Computed values

[rev-vdW-DF2] (1,5-cyclooctadiene)dimethylplatinum adsorbed on bare Cu(111), coverage 1.14 per nm², intact (remark: the same calculation in r2SCAN+rVV10 missed its lab check): adsorption energy (negative if bound) = -0.84 eV
[HSE06-D3//r2SCAN+rVV10] WF6(ads) on a-SiO2, Si-CH3 site density 4.1 /nm², coverage 0.69 per nm², intact (remark: not checked against measurements; one small patch, and a learned potential made the glass): adsorption energy (negative if bound) = -0.54 eV
[ωB97M-V//r2SCAN+rVV10] pyridine adsorbed on hydroxylated wurtzite ZnO(0001), with 5.6 bridging OH per nm², coverage 0.92 per nm², intact (remark: not checked against measurements; the slab has an unscreened polarization field; a bond of the surface opens): adsorption energy (negative if bound) = -0.84 eV
[rev-vdW-DF2//r2SCAN+rVV10] Hf(NEtMe)4 adsorbed on bare monoclinic HfO2(-111), coverage 0.76 per nm², intact (remark: not checked against measurements): adsorption energy (negative if bound) = -3.05 eV
[rev-vdW-DF2//r2SCAN+rVV10] Hf(NEtMe)4 adsorbed on bare α-Al2O3(0001), coverage 0.73 per nm², intact (remark: not checked against measurements): adsorption energy (negative if bound) = -5.40 eV
[HSE06-D3//r2SCAN+rVV10] SiCl2 on mono-H-terminated Si(100)-(2×1), both dimer atoms carrying one H each, coverage 0.85 per nm², intact (remark: not checked against measurements; at best metastable, as a reacted form is lower in r2SCAN+rVV10): adsorption energy (negative if bound) = -0.94 eV
[ωB97M-V//r2SCAN+rVV10] InMe3 adsorbed on a free monolayer of h-BN, coverage 0.74 per nm², intact (remark: not checked against measurements): adsorption energy (negative if bound) = -0.68 eV
[r2SCAN+rVV10//rev-vdW-DF2] SiF4 adsorbed on Ir(211) precovered with 16.4 Si per nm², 1.09 nm² cell (remark: the same calculation in rev-vdW-DF2 missed its lab check on clean surfaces; the surface itself rearranges; the layer rearranges into a lower form than its reference; the layer is metastable): adsorption energy (negative if bound) = -0.48 eV, change in adsorption energy from the clean surface (positive if weaker) = -0.10 eV